HSE06 hybrid DFT run on monoclinic HfO2 in P21/c, Lu on Hf's site next to Ta on Hf's site, in its lowest form at each charge (remark: not checked against measurements) finished: (+/0) charge transition level above the VBM = 0.30 eV, pressure coefficient of the (+1/0) transition level relative to the valence band maximum = -3 meV/GPa, linear pressure coefficient of E_CBM − ε(+1/0) = 3 meV/GPa
HISS run on Si, Sb–Si defect pair (Sb(Si)–Si(i)), total magnetization 0 μB (charge +1) and 1 μB (charge 0), defect in a metastable atomic configuration at charges +1 and 0 (remark: this method missed its lab check) finished: (+/0) charge transition level above the VBM = 1.13 eV, (+/0) charge transition level below the CBM = 0.29 eV
DD-r2SCAN run on hexagonal La2O3 in P-3m1, N–Si defect pair (N(O)–Si(La)), global-minimum configuration found for each charge state (remark: its two charges lie on unlike sites or axes; not checked against measurements) finished: (0/2-) charge transition level above the VBM = 5.37 eV, pressure coefficient of the (0/-2) transition level relative to the valence band maximum = 31 meV/GPa, linear pressure coefficient of E_CBM − ε(0/-2) = -28 meV/GPa
HISS run on cubic Y2O3 in Ia-3, F-for-O substitution (F(O)), overall spin moment 0 μB when the defect charge is +1, 1 μB when it is 0 (remark: this method missed its lab check) finished: (+/0) charge transition level above the VBM = 5.78 eV, (+/0) charge transition level below the CBM = 0.64 eV
r2SCAN meta-GGA run on InP, Ga-for-P substitution (Ga(P)), global-minimum configuration found for each charge state (remark: the spin is unsure) finished: (0/-) charge transition level above the VBM = 0.56 eV, pressure coefficient of the (0/-1) transition level relative to the valence band maximum = -1 meV/GPa, linear pressure coefficient of E_CBM − ε(0/-1) = 87 meV/GPa
HSE06 on r2SCAN geometries run on interstitial Mn in amorphous HfO2, averaged over cells with only the lowest-energy site of each counted (remark: not checked against measurements; a learned potential made the glass; an electronic state is unsure; charge or spin leaves the guest in some cells) finished: (2+/+) charge transition level above the VBM = 4.12 eV
G₀W₀@r2SCAN + r2SCAN relaxation energies run on cubic BAs in F-43m, I on As's site (remark: not converged with the cell's size; not checked against measurements) finished: (2+/+) charge transition level above the VBM = 1.02 eV, (+/0) charge transition level above the VBM = 1.70 eV
HSE06 hybrid DFT run on AlSb in F-43m, interstitial B (remark: a charge may not be stable; a lower state may be missing; spin-orbit coupling matters here, and is left out; this method missed its lab check) finished: (-/2-) charge transition level above the VBM = 1.57 eV, (-/2-) charge transition level below the CBM = 0.19 eV
dielectric-dependent range-separated hybrid r2SCAN run on an adatom of O on free-standing monolayer SnO (remark: at one charge the adatom has sunk in, nearly as a split interstitial; one charge is never the lowest in HSE06 (negative U); such values missed their lab check) finished: (-/2-) charge transition level above the VBM = 3.13 eV, (-/2-) charge transition level below the CBM = 2.49 eV, (-1/-2) transition level referenced to vacuum = -3.92 eV
HSE06 hybrid DFT run on rhombohedral Bi2Te3 in R-3m, K on Bi's site (remark: spin-orbit coupling matters here, and is left out; this method missed its lab check) finished: (0/2-) charge transition level above the VBM = 0.11 eV, (0/2-) charge transition level below the CBM = 0.75 eV
G₀W₀@r2SCAN + r2SCAN+rVV10 relaxation energies run on rhombohedral Bi2Se3 in R-3m, interstitial Ni (remark: a lower state may be missing; spin-orbit coupling matters here, and is left out; less sure for a partly filled d or f shell; a charge may not be stable; not converged with the cell's size; not checked against measurements) finished: (+/0) charge transition level above the VBM = 0.74 eV
DD-r2SCAN run on beta-Ga2O3 in C2/m, Ca–Li defect pair (Ca(Ga)–Li(Ga)), global-minimum configuration found for each charge state (remark: not checked against measurements) finished: (0/-) charge transition level above the VBM = 2.26 eV, pressure coefficient of the (0/-1) transition level relative to the valence band maximum = -16 meV/GPa, linear pressure coefficient of E_CBM − ε(0/-1) = 60 meV/GPa
DD-r2SCAN run on ordered Hf0.5Zr0.5O2 in Pc, C–H defect pair (C(O)–H(i)), O site, 2 Hf + 1 Zr neighbours at a mean 2.11 Å, net moment 1 μB at charge +2 and 0 μB at charge +1, metastable form at charge +1 (remark: it has rearranged away from the named sites; one charge is never the lowest (negative U)) finished: (2+/+) charge transition level above the VBM = 2.77 eV, (2+/+) charge transition level below the CBM = 3.56 eV
HSE06 hybrid DFT run on α-quartz SiO2 in P3_221, Ge–Zr defect pair (Ge(Si)–Zr(Si)), overall spin moment 0 μB when the defect charge is 0, 1 μB when it is -1 (remark: the same atoms are lower as another defect; the pair isn't bound at some charges) finished: (0/-) charge transition level above the VBM = 6.85 eV, (0/-) charge transition level below the CBM = 0.97 eV
rev-vdW-DF2 run on single F adatom on 2% biaxially tensile-strained freestanding monolayer 2H-WS2 (remark: such values missed their lab check) finished: (+/0) charge transition level above the VBM = 0.23 eV, (+/0) charge transition level below the CBM = 1.22 eV, (+1/0) transition level referenced to vacuum = -5.64 eV, (0/-) charge transition level above the VBM = 0.79 eV, (0/-) charge transition level below the CBM = 0.66 eV, (0/-1) transition level referenced to vacuum = -5.07 eV
r2SCAN with HSE06 band edges run on ordered Sc0.125Al0.875N in Cm, Ir-for-Al substitution (Ir(Al)), alloy with ordered site occupancy, 2a crystallographic site with 4 adjacent nitrogen atoms, 1.91 Å away on average (remark: spin-orbit coupling matters here, and is left out; less sure for a partly filled d or f shell; an unsure finite-size correction; the host's gap may be too narrow) finished: (2-/3-) charge transition level above the VBM = 4.77 eV, (2-/3-) charge transition level below the CBM = 0.58 eV